* clean Pt(111) single-crystal surface, ordered monolayer of the alcohol C18H38O (R-OH → RO* + ½ H2, R = octadecyl): rev-vdW-DF2 (remark: not checked against measurements; a small difference, which magnifies errors) energy change per molecule added on taking the packing density from 3.75 to 4.28 per nm² (negative if energy is released) -0.4 eV, energy change per molecule added on taking the packing density from 4.28 to 5.00 per nm² (negative if energy is released) -0.8 eV
* bare monoclinic WO$_3$(001) substrate, ordered monolayer of the carboxylic acid C12H22O2 (R-COOH → RCOO* + H*, R = undec-10-enyl, H* on a surface anion): r2SCAN+rVV10 on rev-vdW-DF2 geometries (remark: not checked against measurements; a small difference, which magnifies errors; at one density or more, protons moved, so the layer isn't quite the equation's product) energy change per molecule added on taking the packing density from 1.84 to 3.69 per nm² (negative if energy is released) -2.2 eV
* uncoated rutile-phase TiO$_2$(110), ordered monolayer of the thiol C6H6S (R-SH → RS* + H*, R = phenyl, H* on a surface anion): optB88-vdW on rev-vdW-DF2 geometries (remark: not checked against measurements; sensitive to the slab's thickness; a small difference, which magnifies errors; at one density or more, not every molecule is bonded to the surface; at one density or more, protons moved, so the layer isn't quite the equation's product) energy change per molecule added on taking the packing density from 3.49 to 5.23 per nm² (negative if energy is released) -0.7 eV
* clean Ir(111) single-crystal surface, ordered monolayer of the phosphonic acid C12H27O3P (R-PO(OH)2 → RPO3* + H2, R = dodecyl): BEEF-vdW on rev-vdW-DF2 geometries (remark: not checked against measurements; a thicker slab probably binds a little more strongly; a small difference, which magnifies errors) energy change per molecule added on taking the packing density from 3.93 to 4.49 per nm² (negative if energy is released) -0.3 eV, energy change per molecule added on taking the packing density from 4.49 to 5.24 per nm² (negative if energy is released) 0.3 eV
* unmodified RuO$_2$ (110) surface, ordered monolayer of the thiol C6H6S (R-SH → RS* + H*, R = phenyl, H* on a surface anion): BEEF-vdW on rev-vdW-DF2 geometries (remark: not checked against measurements; r2SCAN+rVV10's magnetism here may be an artefact; a small difference, which magnifies errors; at one density or more, without spin, though the layer may be magnetic) energy change per molecule added on taking the packing density from 2.55 to 3.40 per nm² (negative if energy is released) -0.7 eV, energy change per molecule added on taking the packing density from 3.40 to 5.10 per nm² (negative if energy is released) -0.4 eV
* bare Al(111), ordered monolayer of the sulfonic acid C10H5F17O3S (R-SO3H → RSO3* + ½ H2, R = 1H,1H,2H,2H-perfluorodecyl): optB88-vdW on rev-vdW-DF2 geometries (remark: not checked against measurements; a thicker slab binds a little more weakly; a small difference, which magnifies errors) energy change per molecule added on taking the packing density from 2.42 to 2.90 per nm² (negative if energy is released) -3.6 eV, energy change per molecule added on taking the packing density from 2.90 to 3.63 per nm² (negative if energy is released) -4.2 eV
* (0001) face of 4H-SiC fully covered with OH, one on each surface Si atom, ordered monolayer of the silanetriol C7H10O3Si (O-H* + R-Si(OH)3 → O-Si(OH)2R* + H2O, R = benzyl): optB88-vdW on rev-vdW-DF2 geometries (remark: not checked against measurements; on the hexagonally stacked one of this polytype's two terraces; the silanes aren't cross-linked; a small difference, which magnifies errors) energy change per molecule added on taking the packing density from 3.49 to 4.07 per nm² (negative if energy is released) -0.3 eV, energy change per molecule added on taking the packing density from 4.07 to 4.88 per nm² (negative if energy is released) 3.2 eV
* bare tetragonal SrTiO3(001), SrO-ended, ordered monolayer of the phosphonic acid C12H27O3P (R-PO(OH)2 → RPO3H* + H*, R = dodecyl, H* on a surface anion): r2SCAN+rVV10 on rev-vdW-DF2 geometries (remark: not checked against measurements; a small difference, which magnifies errors; at one density or more, protons moved, so the layer isn't quite the equation's product; at one density or more, includes a rearrangement of the surface) energy change per molecule added on taking the packing density from 2.20 to 3.30 per nm² (negative if energy is released) -3.9 eV, energy change per molecule added on taking the packing density from 3.30 to 4.95 per nm² (negative if energy is released) -3.3 eV
* clean Ti(0001) single-crystal surface, ordered monolayer of the amine C18H39N (R-NH2 → RNH2*, R = octadecyl): BEEF-vdW on rev-vdW-DF2 geometries (remark: not checked against measurements; r2SCAN+rVV10's magnetism here may be an artefact; a small difference, which magnifies errors; at one density or more, without spin, though the layer may be magnetic) energy change per molecule added on taking the packing density from 3.85 to 4.49 per nm² (negative if energy is released) -1.7 eV, energy change per molecule added on taking the packing density from 4.49 to 5.39 per nm² (negative if energy is released) -1.8 eV
* clean Mo(110) single-crystal surface, ordered monolayer of the carboxylic acid C12H24O3 (R-COOH → RCOO* + ½ H2, R = 11-hydroxyundecyl): BEEF-vdW on rev-vdW-DF2 geometries (remark: not checked against measurements; a small difference, which magnifies errors; at one density or more, a carboxylate has bent over, and binds through its carbon too) energy change per molecule added on taking the packing density from 4.09 to 4.77 per nm² (negative if energy is released) -2.7 eV
* bare Re(0001), ordered monolayer of the thiol C8H18S (R-SH → RS* + ½ H2, R = octyl): rev-vdW-DF2 (remark: not checked against measurements; a small difference, which magnifies errors) energy change per molecule added on taking the packing density from 3.81 to 4.36 per nm² (negative if energy is released) -1.8 eV, energy change per molecule added on taking the packing density from 4.36 to 5.08 per nm² (negative if energy is released) -1.9 eV
* bare MgO(100), ordered monolayer of the alcohol C18H38O (R-OH → RO* + H*, R = octadecyl, H* on a surface anion): r2SCAN+rVV10 on rev-vdW-DF2 geometries (remark: not checked against measurements; a small difference, which magnifies errors; at one density or more, protons moved, so the layer isn't quite the equation's product) energy change per molecule added on taking the packing density from 3.25 to 3.79 per nm² (negative if energy is released) -1.6 eV, energy change per molecule added on taking the packing density from 3.79 to 4.55 per nm² (negative if energy is released) -3.3 eV
* Si(111):H (1 H per topmost Si), ordered monolayer of the alkene C9H10 (Si-H* + R-CH=CH2 → Si-CH2CH2R*, R = benzyl): BEEF-vdW on rev-vdW-DF2 geometries (remark: not checked against measurements; a small difference, which magnifies errors) energy change per molecule added on taking the packing density from 3.13 to 3.91 per nm² (negative if energy is released) -1.1 eV, energy change per molecule added on taking the packing density from 3.91 to 5.21 per nm² (negative if energy is released) 1.0 eV
* bare TiN(100), ordered monolayer of the carboxylic acid C19H38O2 (R-COOH → RCOO* + ½ H2, R = octadecyl): optB88-vdW on rev-vdW-DF2 geometries (remark: not checked against measurements; a small difference, which magnifies errors) energy change per molecule added on taking the packing density from 3.20 to 3.74 per nm² (negative if energy is released) -5.3 eV, energy change per molecule added on taking the packing density from 3.74 to 4.48 per nm² (negative if energy is released) -4.8 eV
* bare (001) face of tetragonal W$_2$N adopting the β-Mo$_2$N structure, ordered monolayer of the thiol C4H10S (R-SH → RS* + ½ H2, R = butyl): BEEF-vdW on rev-vdW-DF2 geometries (remark: not checked against measurements; the uncoated surface has a lower, rebuilt form; a small difference, which magnifies errors) energy change per molecule added on taking the packing density from 3.64 to 5.46 per nm² (negative if energy is released) -2.0 eV
* bare Ni(111), ordered monolayer of the carboxylic acid C13H10O2 (R-COOH → RCOO* + ½ H2, R = biphenyl-4-yl): BEEF-vdW on rev-vdW-DF2 geometries (remark: not checked against measurements; a small difference, which magnifies errors) energy change per molecule added on taking the packing density from 3.21 to 3.85 per nm² (negative if energy is released) -1.7 eV, energy change per molecule added on taking the packing density from 3.85 to 4.81 per nm² (negative if energy is released) -0.5 eV
* unmodified GaN (10$\bar{1}$0) surface, ordered monolayer of the thiol C10H5F17S (R-SH → RS* + H*, R = 1H,1H,2H,2H-perfluorodecyl, H* on a surface anion): rev-vdW-DF2 (remark: not checked against measurements; a small difference, which magnifies errors) energy change per molecule added on taking the packing density from 2.03 to 2.43 per nm² (negative if energy is released) -3.3 eV, energy change per molecule added on taking the packing density from 2.43 to 3.04 per nm² (negative if energy is released) -3.4 eV
* uncoated rutile-phase SnO$_2$(110), ordered monolayer of the phosphonic acid C11H23O3P (R-PO(OH)2 → RPO3H* + H*, R = undec-10-enyl, H* on a surface anion): rev-vdW-DF2 (remark: not checked against measurements; sensitive to the slab's thickness; a small difference, which magnifies errors; at one density or more, not every molecule is bonded to the surface; at one density or more, protons moved, so the layer isn't quite the equation's product; at one density or more, a proton has passed between the heads, so the equation gives their average form) energy change per molecule added on taking the packing density from 3.11 to 4.66 per nm² (negative if energy is released) -1.8 eV
* bare Au(111), ordered monolayer of C6H6O (R-OH → RO* + ½ H2, R = phenyl): r2SCAN+rVV10 on rev-vdW-DF2 geometries (remark: not checked against measurements; without the herringbone reconstruction; a small difference, which magnifies errors) energy change per molecule added on taking the packing density from 3.43 to 3.92 per nm² (negative if energy is released) 1.0 eV, energy change per molecule added on taking the packing density from 3.92 to 4.58 per nm² (negative if energy is released) 0.5 eV
* clean Rh(111) single-crystal surface, ordered monolayer of the sulfonic acid C6H6O3S (R-SO3H → RSO3* + ½ H2, R = phenyl): optB88-vdW on rev-vdW-DF2 geometries (remark: not checked against measurements; a small difference, which magnifies errors) energy change per molecule added on taking the packing density from 3.22 to 4.02 per nm² (negative if energy is released) -2.4 eV, energy change per molecule added on taking the packing density from 4.02 to 4.60 per nm² (negative if energy is released) -1.4 eV
* unmodified NiAl (110) surface, ordered monolayer of the phosphonic acid C11H26NO3P (R-PO(OH)2 → RPO3H* + ½ H2, R = 11-aminoundecyl): r2SCAN+rVV10 on rev-vdW-DF2 geometries (remark: not checked against measurements; a small difference, which magnifies errors) energy change per molecule added on taking the packing density from 3.46 to 4.33 per nm² (negative if energy is released) -3.8 eV
* clean Co(0001) single-crystal surface, ordered monolayer of the sulfonic acid C10H5F17O3S (R-SO3H → RSO3* + ½ H2, R = 1H,1H,2H,2H-perfluorodecyl): rev-vdW-DF2 (remark: not checked against measurements; a small difference, which magnifies errors) energy change per molecule added on taking the packing density from 2.72 to 3.17 per nm² (negative if energy is released) -1.8 eV, energy change per molecule added on taking the packing density from 3.17 to 3.81 per nm² (negative if energy is released) -2.1 eV
* unmodified RuAl (110) surface, ordered monolayer of the thiol C6HF5S (R-SH → RS* + ½ H2, R = pentafluorophenyl): optB88-vdW on rev-vdW-DF2 geometries (remark: not checked against measurements; r2SCAN+rVV10's magnetism here may be an artefact; a small difference, which magnifies errors; at one density or more, a packing with broken molecules is lower, so the layer may not last) energy change per molecule added on taking the packing density from 2.66 to 3.19 per nm² (negative if energy is released) -2.1 eV, energy change per molecule added on taking the packing density from 3.19 to 3.99 per nm² (negative if energy is released) -2.1 eV
* clean Cu(100) single-crystal surface, ordered monolayer of the phosphonic acid C11H26NO3P (R-PO(OH)2 → RPO3H* + ½ H2, R = 11-aminoundecyl): BEEF-vdW on rev-vdW-DF2 geometries (remark: not checked against measurements; a small difference, which magnifies errors; at one density or more, a proton has passed between the heads, so the equation gives their average form) energy change per molecule added on taking the packing density from 4.51 to 5.26 per nm² (negative if energy is released) -1.3 eV